First-principles data

According to r²SCAN+rVV10, one Re atom on free-standing monolayer 1T-ZrS2 with one S vacancy in the upper face (where it lands from below) has a Q$_B$(Re) of 0.11 e, a d$_{min}$(Re–S) of 2.29 angstrom and a d$_{min}$(Re–Zr) of 2.81 angstrom.
According to HSE06, a vacancy on the C site near the SiO$_2$-on-4H-SiC(1$\bar{1}$00) interface (0.2 Å into 4H-SiC from interface 1, site bonded to 1 O + 3 Si) (remark: one site in one model; one charge is only metastable; the defect moves or rebonds away from this site; its rebonding leaves an atom further out short of a bond; this method missed its lab check) has a +2/+1 trap level above the valence band edge of 4H-SiC of -0.27 eV, a +2/+1 ionization level below the CBM of 4H-SiC of 3.40 eV, a defect level (+2/+1) above E$_V$ of a-SiO$_2$ of 1.88 eV, a trap level (+2/+1) below E$_C$ of a-SiO$_2$ of 5.59 eV, a 0/-1 trap level above the valence band edge of 4H-SiC of 3.81 eV and a 0/-1 ionization level below the CBM of 4H-SiC of -0.67 eV.
At the ωB97M-V//ωB97X-D3(BJ) level, the gas-phase protolysis MnCp2 + CH3OH → Mn(CH3O)Cp + CpH shows an Eckart tunnelling correction κ for the highest-energy TS at 100 °C of 1, an Eckart tunnelling correction κ for the highest-energy TS at 200 °C of 1, an Eckart tunnelling correction κ for the highest-energy TS at 300 °C of 1 and an Eckart tunnelling correction κ for the highest-energy TS at 400 °C of 1.
According to LDA, polar orthorhombic (Pca21) ZrO2 with Y on 6.25% of the cation sites and Mo on 3.12% of the cation sites (stress-free, one quasi-random Zr29Y2MoO64 cell, single domain, axis 1 the long one and 3 along the polarization as counted from fluorite) (remark: not checked against measurements) has a stiffness tensor element c$_{11}$ of 380 GPa, a stiffness tensor element c$_{22}$ of 379 GPa, a stiffness tensor element c$_{33}$ of 360 GPa, a stiffness tensor element c$_{23}$ of 129 GPa, a stiffness tensor element c$_{13}$ of 123 GPa and a stiffness tensor element c$_{12}$ of 156 GPa.
According to CCSD(T)//ωB97X-D3(BJ), the gas-phase protolysis ReCl5 + H2O2 → Re(OOH)Cl4 + HCl (remark: the same calculation in ωB97M-V missed its lab check on activation energies; strong spin-orbit coupling is left out; its basis overbinds saddles with such heavy atoms, so the barrier is probably too low) has an enthalpy barrier at 298 K with respect to the free reactants on the triplet potential energy surface of 10.2 kJ/mol.
According to LAK on r²SCAN geometries, an O atom (bonded to 2 In and 1 Ga; 3.63 Å from the defect) at interstitial H (charge -1; as a hydroxyl; nearest metals In at 2.5 Å, In at 2.5 Å, In at 2.6 Å, In at 2.8 Å and Ga at 3.0 Å) in amorphous In-Ga oxide (In:Ga = 1:1) (remark: such values missed their lab check; a learned potential made the glass; metals trap two of the electrons, and in HSE06 such forms are almost never as stable as charge +1; includes a lasting rearrangement of the glass; the sign means little, as η is near 1) has an oxygen-17 quadrupolar coupling C_Q of -4.29 MHz.
At the r²SCAN+rVV10//rev-vdW-DF2 level, the reaction Mo(N(CH3)2)4* → Mo(N(CH3)2)3* + N(CH3)2* on Mo(110) precovered with 11.4 Si per nm² (1.75 nm² cell) (remark: the same calculation in rev-vdW-DF2 missed its lab check on clean surfaces' barriers; the surface itself rearranges; DFT didn't follow the whole path; it binds differently on the clean surface) shows a change in transition-state energy from the clean surface, with both energies relative to the gas of 2.89 eV.
At the PBEsol ΔSCF on r²SCAN+rVV10 geometries level, a C atom (in CHO2; bonded to H and 2 O) of reacted HCOOH (split into CHO2 (on Hf) and H (on O)) on hydroxylated monoclinic HfO2(001), with 7.6 bridging OH per nm² (coverage 0.95 per nm²) (remark: its lab check passed, but had no case like this; other products may be lower; less sure, as electrons probably drifted into a level that the hole pulls down) shows a binding energy E$_b$ of the carbon 1s level with respect to the vacuum level of the surface without adsorbates (calibrated to one measured line) of 293.48 eV.
At the r²SCAN+rVV10 level, the reaction Si-H + HBr → Si-Br + H2 of one molecule with one Si-H bond in a-Si:H (10% H, H$_{12}$Si$_{108}$ cell) (at one 1.5 Å bond picked as typical, with the attacked Si bonded to H at 1.50, Si at 2.38, Si at 2.39 and Si at 2.41 Å, and the leaving H to 1 Si, in the product) (remark: a learned potential made the glass) shows a distance between the attacked Si and the Br of the molecule of 2.33 angstrom.
According to HSE06, germanium and cerium co-doped tetragonal-phase Hf$_{0.5}$Zr$_{0.5}$O$_2$ (P42/nmc), at 6.25% and 6.25% of cation sites, respectively (zero pressure, one Hf$_{14}$Zr$_{14}$Ge$_2$Ce$_2$O$_{64}$ SQS) (remark: not checked against measurements) has a shortest pseudocubic lattice parameter of 5.086 angstrom, an intermediate edge length of the pseudocubic cell of 5.121 angstrom and a longest edge of the pseudocubic cell of 5.124 angstrom.
At the rev-vdW-DF2 level, the reaction Mo((CH3)3CN)2(N(CH3)2)* → Mo((CH3)3CN)2* + N(CH3)2* on Mo/Si-terminated tetragonal MoSi2(110) shows a breaking Mo-N bond distance at the TS of 2.97 angstrom, a magnitude of the imaginary vibrational wavenumber at the saddle point, slab kept rigid of 141 cm^-1, a Q$_{ads}$^TS (Bader, net) of -1.18 e and a ZPE correction to the forward barrier of -0.05 eV.
According to HSE06 on r²SCAN geometries, an O atom (bonded to 2 Ga and 1 Zn; 3.09 Å from the defect) at interstitial H (charge +1; as a hydroxyl; nearest metals Ga at 2.3 Å, Ga at 2.3 Å, Zn at 2.4 Å, Ga at 2.7 Å and Zn at 3.0 Å) in amorphous GaZnO_x (Ga/Zn = 1/1) (remark: such values missed their lab check; a learned potential made the glass; includes a lasting rearrangement of the glass) has an oxygen-17 quadrupolar coupling C_Q of 5.78 MHz.
According to PBEsol ΔSCF on HSE06 geometries, an O atom (bonded to 2 Si at 1.62 to 1.65 Å with an angle of 135°; 3.3 Å from the defect's centre; 1.1 Å into the amorphous SiO2 from the interface) at a Si vacancy (charge 0; 2.0 Å into the Si0.75Ge0.25 from the interface) in a stack of SiO2 on Si0.75Ge0.25(001) strained to Si (remark: atoms' shifts narrowly missed their lab check; one small model of the interface; the alloy is an ordered stand-in; atoms move off their sites) has an O 1s core-level shift relative to the same atom in the defect-free structure of 0.39 eV, an initial-state contribution to the O 1s core-level shift relative to the same atom without the defect of 0.06 eV and a final-state contribution to the O 1s core-level shift relative to the same atom without the defect of 0.33 eV.
At the LAK on r²SCAN geometries level, In-doped ZnTe (F-43m, 2.8×10²⁰ cm⁻³, 1.56% of Zn sites substituted) (neutral dopants in a periodic supercell, lattice constants fixed at the undoped r2SCAN+rVV10 values, without SOC) (remark: not checked against measurements) shows a v$_{doped}$/v$_{undoped}$ (conduction band velocity, supercell folding corrected, at the filling level for one electron per dopant) of 0.97, a fraction of spectral weight remaining in the unfolded conduction band at the one-electron-per-dopant filling level of 92 %, an In character of the conduction band at the Fermi level corresponding to one electron per dopant of 2.2 % and a projection of the pristine host conduction band onto the atom the dopant replaces, at the Fermi energy assuming one electron per dopant of 0.8 %.
At the PBEsol ΔSCF on r²SCAN+rVV10 geometries level, a Si atom (in SiH; bonded to H, and to 4 Ta of the surface) of reacted SiH2Cl2 (split into SiH (on Ta), H (on Ta) and 2 × Cl (on Ta)) on bare Ta(110) surface (adsorption density 0.81 nm⁻²) (remark: its lab check passed, but had no case like this; other products may be lower) shows a Si 2p3/2 binding energy (referenced to the Fermi level, calibrated to one measured line) of 98.40 eV.
At the rev-vdW-DF2 level, Rh(Me-amd)(CO)2 adsorbed on Rh(111) precovered with 10.2 O per nm² (1.57 nm² cell, Me-amd: N,N'-dimethylacetamidinate) (remark: this method missed its lab check on clean surfaces; a ligand is bound by another atom than usual) shows an adsorption energy penalty vs. the clean surface (positive = weaker binding) of 1.76 eV.
At the r2SCAN level, an O atom (bonded to 3 Ga; 3.79 Å from the defect) at an O vacancy holding one H (charge +1; as H on metal; the missing O was bonded to 3 Ga; nearest metals Ga at 1.6 Å, Ga at 2.8 Å, Ga at 3.0 Å, Ga at 3.1 Å and Ga at 3.3 Å) in glassy Ga$_2$O$_3$ (remark: such values missed their lab check; a learned potential made the glass) shows an oxygen-17 quadrupolar coupling C_Q of 3.81 MHz and an asymmetry parameter η of the electric field gradient tensor of 0.64.
At the binary-encounter-Bethe (BEB) theory on Hartree-Fock orbitals with an ωB97M-V threshold level, gaseous AlH2(SiMe3) (name: dihydrido(trimethylsilyl)aluminium) (remark: this method missed its lab check) shows a peak electron-impact total ionization cross section (TICS) of 16.3 Å².
At the PBEsol level, (11$\bar{2}$2) twin-boundary diffusion of interstitial Al in WC-type TaN (remark: not checked against measurements; some host atoms leave their sites in the lowest form) shows a ΔE$_{seg}$ (reference: same defect in bulk TaN, negative = segregation favored) of -9.30 eV.
According to r2SCAN, an O atom (bonded to 3 In and 1 Ga; 2.90 Å from the defect) at an O vacancy holding one H (charge -1; as H on metal; the missing O was bonded to 2 In and 2 Ga; nearest metals In at 1.9 Å, Ga at 2.1 Å, In at 2.2 Å, Ga at 2.3 Å and Ga at 3.4 Å) in amorphous InGaO_x (In/Ga = 2/1) (remark: not checked against measurements; a learned potential made the glass; it may ionize in a larger cell; metals trap two of the electrons, and in HSE06 such forms are almost never as stable as charge +1; includes a lasting rearrangement of the glass; without the cell's charged background, about 0.2 eV higher per unit of positive charge; with the core hole its sign may differ) has a ΔE$_B$(O 1s, initial state) with respect to the pristine-film O average of 0.14 eV and an O 1s binding energy shift in the initial-state approximation, relative to the same atom without the defect of 0.07 eV.
At the RPBE level, In at the [0001] Σ13 (31$\bar{4}$0) symmetric tilt grain boundary in hcp Ru (one segregated atom for every 0.83 nm² of boundary) (remark: only its sign in r2SCAN was checked against measurements; the host has moments that may be an artifact) shows a ΔW$_{sep}$ per solute atom (Rice-Wang), solute at the most stable site of either fracture surface, negative for embrittlement of -1.49 eV.
According to LAK on r²SCAN geometries, a Ga atom (with a share of the trapped electrons; neighbours O at 1.84, 1.87 and 1.88 Å; nearest metal In at 2.64 Å; 1.71 Å from the defect) at an O vacancy with one H 2.3 Å away (charge -1; as H on metal; the missing O was bonded to 1 In and 2 Ga; the metals nearest to the vacant site are Ga at 1.7 Å, In at 1.7 Å, Ga at 2.2 Å, Zn at 3.2 Å and In at 3.2 Å) in amorphous In-Ga-Zn oxide (In:Ga:Zn = 2:1:1) (remark: such values missed their lab check; a learned potential made the glass; it may ionize in a larger cell; metals trap two of the electrons, and in HSE06 such forms are almost never as stable as charge +1) has a quadrupole interaction constant C_Q of the ⁷¹Ga nucleus of 17.0 MHz and an asymmetry parameter η of the electric field gradient tensor of 0.57.
According to transition-state theory with Eckart tunneling on r²SCAN-D4//ωB97X-D3(BJ), the gas-phase protolysis TiF4 + CH3SH → Ti(CH3S)F3 + HF (remark: the same calculation in ωB97M-V missed its lab check on rates) has a log₁₀[k$_∞$(100 °C)/(cm³ molec⁻¹ s⁻¹)] of -21.9, a log₁₀[k$_∞$(200 °C)/(cm³ molec⁻¹ s⁻¹)] of -20.2, a log₁₀[k$_∞$(300 °C)/(cm³ molec⁻¹ s⁻¹)] of -19.0 and a log₁₀[k$_∞$(400 °C)/(cm³ molec⁻¹ s⁻¹)] of -18.2.
According to ωB97X-D3(BJ), the gas-phase abstraction pathway from TaF$_5$ + GeH$_3$ to TaF$_4$ + GeH$_3$F has a d(Ta-F) for the reacting bond of reactant 1 of 1.85 angstrom, a MBO(Ta–F) for the reacting bond in the first reactant of 1.07 and a Hirshfeld atomic charge on tantalum in reactant 1 of 1.04 e.
At the r²SCAN with semicore states level, a Ga atom (bonded to 4 O at 1.82 to 1.86 Å) in amorphous InGaO_x (In/Ga = 1/5) (quenched sample no. 4, free of defects) (remark: such values missed their lab check; a learned potential made the glass) shows a quadrupole interaction constant C_Q of the ⁷¹Ga nucleus of 29.5 MHz.
At the LAK on r²SCAN geometries level, an O atom (neighbours In at 2.16 Å (which has 5 O), In at 2.18 Å (5 O), Zn at 2.22 Å (5 O), In at 2.29 Å (6 O); 2.15 Å from the defect) at an O vacancy (charge +2; the missing O was bonded to 2 In and 1 Zn; nearest metals Zn at 1.7 Å, In at 2.5 Å, In at 2.6 Å, In at 3.4 Å and In at 3.5 Å) in a-In–Ga–Zn–O with cation ratio In:Ga:Zn = 10:1:1 (remark: such values missed their lab check; a learned potential made the glass) shows an oxygen-17 quadrupolar coupling C_Q of -2.80 MHz and an asymmetry parameter η of the electric field gradient tensor of 0.55.
At the r²SCAN on HSE06 geometries level, the point defect Sr$_\text{Ga}$ in wurtzite gallium nitride (charge 0, spin 1/2, about Cs symmetry, nucleus: Ga with 4 N at 1.92 to 1.98 Å, 1.98 Å from the atom with the most spin) shows a C$_Q$(⁶⁹Ga) of 24.1 MHz and a N↑ − N↓ in the atom's Voronoi cell of -0.006 electrons.
At the r²SCAN on r²SCAN+rVV10 geometries level, an unsupported 6-cation-layer (010) slab cleaved from ferroelectric o-ZrO$_2$ (Pca21) (top and bottom surfaces each with 4 adsorbed H$_2$O per 27 Å² cell, polar direction c) (remark: the same calculation in r2SCAN+rVV10 missed its lab check; the bare film is only metastable) shows an adsorption energy per H$_2$O relative to the bare film (negative if favorable) of -1.164 eV.
At the r²SCAN+rVV10 on rescaled r²SCAN geometries level, He at a vacancy trap on the Ti sublattice of hexagonal pentatitanium trisilicide (P6$_3$/mcm, no. 193) (energetically most favorable Ti site) (remark: not checked against measurements) shows a base-10 logarithm of the number of vacancies per host atom needed to bind half of the helium atoms at 100 °C of -12.4, a base-10 logarithm of the number of vacancies per host atom needed to bind half of the helium atoms at 400 °C of -7.2 and a base-10 logarithm of the number of vacancies per host atom needed to bind half of the helium atoms at 800 °C of -4.8.
According to r2SCAN, polar orthorhombic (Pca21) HfO2 with C on 1.56% of the anion sites and compensating vacancies on 1.56% of the O sites (stress-free, Hf32CO62 cell) (remark: not checked against measurements) has a cell length a of 5.227 angstrom, a lattice constant b of 5.049 angstrom and a lattice constant c of 5.079 angstrom.
At the r²SCAN+rVV10 level, wurtzite AlN alloyed with Y at 8.33% of the cation sites ((0001) film, +1% biaxial strain, Al$_{44}$Y$_4$N$_{48}$ SQS cell, homogeneous polarization switching via the h-BN-like structure) (remark: this method missed its lab check; real films switch at far lower fields) shows an E$_c$,int from the path's maximum slope, forward direction of 31.3 MV/cm and an intrinsic coercive field from the maximum slope of the switching path, backward of 31.2 MV/cm.
According to r2SCAN, vacancy-mediated Au diffusion in cubic rhodium aluminide (Pm$\bar{3}$m, no. 221) (substituting for Rh, as a complex with a vacant Rh site) (remark: not checked against measurements) has a vacancy–solute binding energy, positive for attraction of 0.42 eV.